Computed values

With r²SCAN+SOC, we obtain for the Cd-Pd-Au compound CdPdAu6 (I4/mmm, #139) (P = 6 GPa) a density of states within about 0.2 eV of the Fermi level of 0.291 states/eV per atom. Calculations on the Pt-Cu-Au compound Pt2CuAu (I4/mmm, #139) with hybrid DFT (HSE06) yield a density of states within about 0.2 eV of the Fermi level of 0.449 states/eV per atom and a mean Fermi velocity of 6.341 10⁵ m/s.